Simulation summary

Cd3Zn3Se5Te (P3m1, No. 156) | Stillinger-Weber (force field) | shear modulus (Hill average) 29.14 GPa | Young's modulus (Hill average) 75.30 GPa | elastic constant C11 109.4 GPa | elastic constant C12 44.03 GPa | elastic constant C13 35.48 GPa | elastic constant C33 96.65 GPa
Ru4PtAl5 (P4/mmm, No. 123) | PET-OMat-S (machine-learned potential) (remark: without LO-TO splitting) | top optical phonon 347 cm⁻¹
PbGe4SiN8 (R3m, No. 160) | DFT-HSE06 | computed smallest direct gap 1.990 eV
Rb2ZnGeSe4 (I-42m, No. 121), -3% biaxial strain in the (100) plane | DFT-r2SCAN | energy relative to the unstrained cell 11.12 meV/atom | mean in-plane stress, positive in tension -2.178 GPa
CaCu2Te2 (P-3m1) | DFT (LDA) | computed smallest direct gap 1.085 eV
InGa2Al3P6 (P-4m2, No. 115), at 1.5 GPa | LAK | computed band gap 2.26 eV
LiGaGeSeS3 (P1, No. 1) | DFT-PBEsol | volume 22.3 Å³ per atom
Y2S (P63mc, No. 186) | DFT-PBEsol | computed band gap 0.00 eV
In3AlP4 (I-42m), -2.4% biaxial strain in the (100) plane | DFT-r2SCAN (remark: without LO-TO splitting) | top optical phonon 428 cm⁻¹
MgZn6S7 (R3m) | DFT-r2SCAN | volume 20.0 Å³ per atom
ordered Cd0.6Hg0.4S (R3m, No. 160) | DFT-r2SCAN | density 5.819 g/cm³ | mean distance to the nearest neighbour 2.551 Å | lattice constant a 4.172 Å | lattice constant c 51.03 Å | mean distance from the Hg site to its 4 nearest neighbours 2.563 Å
CaBO3 (P1, No. 1) | LAK | computed band gap 4.64 eV
Sc3As2S (P-3m1, No. 164), +2.4% biaxial strain in the (0001) plane | DFT-r2SCAN | density of states within about 0.2 eV of the Fermi level 0.318 states/eV per atom | energy relative to the unstrained cell 12.27 meV/atom | mean in-plane stress, positive in tension 4.042 GPa
Ca3PBr3 (Pm-3m, No. 221), -0.5% uniaxial strain along [001] | DFT (LDA) (remark: doubtful) | mean electronic relative permittivity 5.528 | long-wavelength refractive index (mean over directions) 2.351
MnFe2Pb3 (Cmmm, No. 65) | MS1 | net moment 1.46 μB per atom
D022 titanium trialuminide (I4/mmm, No. 139) | N12-SX | computed band gap 0.00 eV [experiment: TiAl3 (phase not stated): band gap 0 eV (metallic, no gap)]
SnZn4Se2Te3 (R3m) | DFT-r2SCAN (remark: doubtful: it relaxed to a cell whose proportions differ from the given one's by over 8%) | density of states within about 0.2 eV of the Fermi level 0.133 states/eV per atom
Cu2ZnIn2Se5 (Cm) | DFT-r2SCAN | lowest optical phonon at the zone centre (negative if imaginary) 42.44 cm⁻¹
GeSb2S2Te2 (R3m), +2.4% shear strain between [11-20] and [0001] | rVV10 (remark: without LO-TO splitting) | top optical phonon 232 cm⁻¹
Zr2CuAl2 (P4/mbm, No. 127) | DFT-PBEsol (remark: without LO-TO splitting) | top optical phonon 392 cm⁻¹
PtAu (R-3m, No. 166), on the lattice of PtPd | DFT-PBEsol (remark: without LO-TO splitting) | top optical phonon 221 cm⁻¹
Tl2Ga2AlSb5 (R3m, No. 160) | DFT-HSE06 | computed band gap 0.00 eV
BaZnOPo (P63mc, No. 186) | DFT-r2SCAN | hole mass (harmonic mean over directions) 0.249 m_e
WTiS2Se2 (P-6m2) | rVV10 | density of states within about 0.2 eV of the Fermi level 0.196 states/eV per atom | shear modulus (Hill average) 24.16 GPa | Young's modulus (Hill average) 62.26 GPa | elastic constant C11 152.4 GPa | elastic constant C12 54.04 GPa | elastic constant C13 12.32 GPa
Ti3In (I4/mmm) | PET-OMat-S (machine-learned potential) | volume 18.2 Å³ per atom
GaP (Cmc21) | DFT-PBEsol | elastic Debye temperature 431.7 K [experiment: GaP (cubic, F-43m): Debye temperature 445 K (300 K)]
Sc2CoPt3Ag2 (Fmmm, No. 69) | DFT-r2SCAN | density 12.39 g/cm³ | mean distance to the nearest neighbour 2.796 Å | lattice constant a 7.706 Å | lattice constant b 8.106 Å | lattice constant c 8.150 Å | mean distance from Pt to its 12 nearest neighbours 2.825 Å
SrMg4Ge3 (P4/mmm, No. 123) | DFT (LDA) | computed band gap 0.00 eV
BaSrZn2O2S2 (P3m1, No. 156) | MACE-MPA-0 (machine-learned potential) | energy of formation -1.86 eV per atom
SiS (silicon(II) sulfide) (Cmc21, No. 36), +3% biaxial strain in the (010) plane | HSE06+D3(BJ) | volume 22.0 Å³ per atom
ordered In0.4Al0.6As (I-4m2, No. 119) | DFT-PBEsol | elastic constant C33 93.20 GPa | elastic constant C44 43.54 GPa | Poisson's ratio (Hill average) 0.281 | Vickers hardness (empirical estimate) 5.061 GPa | longitudinal speed of sound in a polycrystal 4.906 km/s | transverse speed of sound in a polycrystal 2.707 km/s
Al2BAs3 (Imm2, No. 44), -0.5% biaxial strain in the (100) plane | TM | volume 19.2 Å³ per atom